amorphous Ga2O3, Ga atom (bonded to 4 O; 3.22 Å from the defect) at interstitial H (charge -1; as H on metal; nearest metals Ga at 1.5 Å, Ga at 3.0 Å, Ga at 3.1 Å, Ga at 3.1 Å and Ga at 3.2 Å) by HSE06 on r2SCAN geometries (remark: such values missed their lab check; a learned potential made the glass; usually not the lowest form at this charge) -> NQCC C_Q for Ga-71 29.7 MHz
amorphous InGaZnO4 of low density (5.53 g/cm³), Ga atom (bonded to 4 O; 2.87 Å from the defect) at interstitial H (charge +1; as a hydroxyl; nearest metals In at 2.5 Å, Zn at 2.6 Å, In at 2.6 Å, Zn at 2.7 Å and Ga at 2.9 Å) by HSE06 on r2SCAN geometries (remark: such values missed their lab check; a learned potential made the glass; includes a lasting rearrangement of the glass) -> NQCC C_Q for Ga-71 -26.3 MHz
amorphous phase of In-Ga-Zn-O with 1:3:2 cation stoichiometry, Ga atom (bonded to 4 O; 2.50 Å from the defect) at interstitial H (charge +1; as a hydroxyl; nearest metals Ga at 2.4 Å, Ga at 2.5 Å, Ga at 2.5 Å, Ga at 2.7 Å and In at 3.2 Å) by HSE06 on r2SCAN geometries (remark: such values missed their lab check; a learned potential made the glass) -> NQCC C_Q for Ga-71 -29.1 MHz
amorphous phase of In-Ga-Zn-O with 1:4:1 cation stoichiometry, Ga atom (bonded to 5 O; 3.90 Å from the defect) at an O vacancy (charge 0; the missing O was bonded to 1 In and 2 Ga; nearest metals Ga at 1.3 Å, Ga at 1.7 Å, In at 2.5 Å, Ga at 3.1 Å and Ga at 3.4 Å) by HSE06 on r2SCAN geometries (remark: such values missed their lab check; a learned potential made the glass) -> NQCC C_Q for Ga-71 8.3 MHz